Calculated properties

Q: What does DFT (PBEsol) give for rock-salt MgO with 1 Be for Mg in 16 formula units ((001) film at +2% biaxial strain, space group Cm, pseudocubic axes a ≤ b) (remark: not checked against measurements)?
A: The lattice constant a is 4.281 Å, the lattice constant b is 4.281 Å, the lattice constant c is 4.145 Å, the volume per formula unit is 18.99 Å³ and the largest deviation of a cell angle from 90° is 0.2 degrees.

Q: What does a collision-limit estimate on ωB97M(2)//PBE0-D3(BJ) give for the gas-phase reaction [NiBr2]2 → 2 NiBr2 (remark: not checked against measurements; a ground state's spin is unsure)?
A: The log10 of an upper bound on the high-pressure rate constant in s⁻¹ (200 °C) is 2.7, the log10 of an upper bound on the high-pressure rate constant in s⁻¹ (300 °C) is 5.2 and the log10 of an upper bound on the high-pressure rate constant in s⁻¹ (400 °C) is 7.0.

Q: What does HSE06 (partly with r²SCAN force constants) + T-matrix and Boltzmann transport give for substitutional rhodium on the carbon site in zinc-blende silicon carbide (+1 charge state, excluding phonon scattering by free carriers) (remark: the same calculation in r2SCAN missed its lab check on dopants that give free carriers; the defect's scattering is probably a little low; may not be converged in the phonon mesh; rough, as it's largely extrapolated to long waves; from a small supercell, whose images affect the defect strongly)?
A: The lattice thermal conductivity at 300 K (1e21 defects/cm³) is 59.6 W/(m K).

Q: What does HSE06-D3(BJ)//r²SCAN+rVV10 give for an inhibitor layer of butyl(dimethylamino)dimethylsilane (bound by SiMe2(nBu)(NMe2) + H* → SiC6H15* + C2H7N) on amorphous HfO2 with 6.7 OH per nm² (1.19 nm² cell) (remark: r2SCAN+rVV10 missed its lab check on layers' densities and losses; one patch of a glass that a learned potential made)?
A: The saturation coverage (until sites run out or further molecules gain over 0.7 eV less than the first) is 2.5 molecules per nm².

Task: estimate the PBEsol on rescaled r²SCAN geometries result for a free-standing (111) nanofilm (thickness 3.1 nm) of copper (Cu) (Fm-3m) (15 layers of atoms, upper face decorated with ordered nitrogen adatoms (9 nm⁻²), J ∥ [10-1], T = 300 K) (remark: not checked against measurements).
Answer: ballistic conductance per width (Fermi level shifted by -0.2 eV) 32.6 G₀/nm, ballistic conductance per width (Fermi level shifted by -0.1 eV) 32.7 G₀/nm, ballistic conductance per width (Fermi level shifted by +0.1 eV) 33.0 G₀/nm and ballistic conductance per width (Fermi level shifted by +0.2 eV) 31.8 G₀/nm

Task: estimate the r²SCAN-D4//ωB97X-D3(BJ) result for the gas-phase dissociative ionization e⁻ + SF5 → SF4⁺ + F + 2 e⁻ (remark: not checked against measurements).
Answer: thermochemical threshold energy at 0 K 13.45 eV

Task: estimate the DFT (r2SCAN) result for H trapped at a vacancy in Au (Fm-3m) (H next to 3 Au) (remark: rough, from a coarse k-mesh).
Answer: relaxation volume -3.8 Å³

Task: estimate the ωB97X-D3(BJ) result for gaseous SbFCl⁻ (singlet, anion of: chlorofluoroantimony) (remark: a ground state's spin is unsure).
Answer: harmonic wavenumber (mode 1 of 3 in ascending order) 144 cm-1, harmonic wavenumber (mode 2 of 3 in ascending order) 305 cm-1 and harmonic wavenumber (mode 3 of 3 in ascending order) 517 cm-1